According to LAK, O interstitial in an amorphous ZrO₂ stack between TiN(001) electrodes with 5.2 nm⁻² excess O (1.7 Å from the outermost atomic plane of the electrode at interface 2, 8.6×10¹³ cm⁻²) (remark: one site in one model; includes a wider rearrangement of the stack; not checked against measurements) has a defect formation energy for electrons exchanged with the electrode Fermi level, with respect to O₂ molecules of -1.75 eV.
At the PBEsol level, O_N in the TiN(001)/a-HfO₂/TiN(001) stack with 5.2 excess O per nm² (outermost electrode layer at interface 1, site coordinated by 1 Hf + 5 Ti, 8.6×10¹³ cm⁻²) (remark: one site in one model; not checked against measurements) shows a formation energy at the metal gate Fermi level, chemical potentials from O₂ and N₂ molecules of -2.29 eV.
According to HSE06, Mo on Si's site in a stack of amorphous SiO2 between Mo(110) electrodes with 1.8 more O per nm² (in amorphous SiO₂, 9.1 Å from the outermost electrode layer at interface 1, site with 4 O nearest neighbours, areal density 8.9×10¹³ cm⁻²) (remark: one site in one model; includes a wider rearrangement of the stack; a hybrid's energy for a metal is a doubtful reference; not checked against measurements) has a formation energy at the electrode's Fermi level (against bcc Mo and Si) of 5.12 eV.
According to PBEsol, interstitial Cl in a stack of amorphous Al2O3 between Mo(110) electrodes with 6.2 more O per nm² (2.2 Å from the electrode's outer plane at interface 1, 8.9×10¹³ per cm²) (remark: one site in one model; includes another atom's leaving its site; not checked against measurements) has a defect formation energy for electrons exchanged with the electrode Fermi level, with respect to Cl₂ molecules of -1.46 eV.
At the r²SCAN level, an O vacancy in a sandwich of amorphous Al₂O₃ between TaN(001) electrodes (in amorphous Al₂O₃, 8.8 Å from the outermost electrode layer at interface 2, site with 3 Al nearest neighbours, areal density 8.0×10¹³ cm⁻²) (remark: one site in one model; includes another atom's leaving its site; includes a wider rearrangement of the stack; not checked against measurements) shows a defect formation energy for electrons exchanged with the electrode Fermi level, with respect to O₂ molecules of 6.23 eV and a ΔE for O transfer from this site to the nearest interface (negative = exothermic) of 0.67 eV.
According to r²SCAN, F on O's site in a stack of amorphous HfO2 between W(110) electrodes with 6.2 more O per nm² (9.5 Å from the electrode's outer plane at interface 1, in the amorphous HfO2, at a site bonded to 4 Hf, 8.8×10¹³ per cm²) (remark: one site in one model; includes a wider rearrangement of the stack; not checked against measurements) has a formation energy at the metal gate Fermi level, chemical potentials from F₂ and O₂ molecules of -0.38 eV.
According to r²SCAN, interstitial F in a stack of monoclinic HfO₂(001) sandwiched between Ti₃AlC(001) electrodes (2.0 Å from the outermost atomic plane of the electrode at interface 1, 7.5×10¹³ cm⁻²) (remark: one site in one model; not checked against measurements) has a defect formation energy for electrons exchanged with the electrode Fermi level, with respect to F₂ molecules of -5.15 eV.
According to HSE06, an O vacancy in a stack of orthorhombic Hf0.5Zr0.5O2 between W(001) electrodes (mixed W/Zr site (1 W, 2 Zr), 1.9 Å from the electrode's outermost plane at interface 2, 7.5×10¹³ cm⁻²) (remark: one site in one model; not checked against measurements) has a defect formation energy for electrons exchanged with the electrode Fermi level, with respect to O₂ molecules of 5.43 eV, an energy change on transferring O from this site to an interstitial site within the gate metal (negative if favorable) of 5.47 eV and a ΔE for O transfer from this site to the nearest interface (negative = exothermic) of 0.69 eV.
At the PBEsol level, Al on Ta's site in a stack of amorphous HfO2 between TaN(001) electrodes (in the electrode's outer plane at interface 1, at a site bonded to 5 N + 1 O, 8.0×10¹³ per cm²) (remark: one site in one model; not checked against measurements) shows a formation energy at the electrode's Fermi level (against fcc Al and bcc Ta) of 0.06 eV.
According to LAK, Al substituting for Hf in amorphous HfO₂ sandwiched between Pt(111) electrodes (in amorphous HfO₂, 3.1 Å from the outermost electrode layer at interface 1, site with 6 O nearest neighbours, areal density 9.9×10¹³ cm⁻²) (remark: one site in one model; run without spin; not checked against measurements) has a formation energy at the Fermi level of the electrode, with fcc Al and hcp Hf as reservoirs of 2.09 eV.
According to LAK, substitutional Si on the Ru site in the Ru(0001)/amorphous SiO₂/Ru(0001) stack with 1.1 extra O atoms per nm² (outermost electrode layer at interface 1, site coordinated by 1 O + 9 Ru, 10.5×10¹³ cm⁻²) (remark: one site in one model; not checked against measurements) has an energy of formation with respect to silicon and hexagonal close-packed ruthenium, evaluated at the electrode Fermi level of -1.04 eV.
According to LAK, C in place of O in the a-Al₂O₃ stack between TiN(001) electrodes, with an added 5.2 O/nm² (mixed Al/Ti site (2 Al, 1 Ti), 2.0 Å from the electrode's outermost plane at interface 1, 8.6×10¹³ cm⁻²) (remark: one site in one model; not checked against measurements) has a ΔE_f at the electrode Fermi energy (reference states: graphite, O₂ molecule) of 7.89 eV.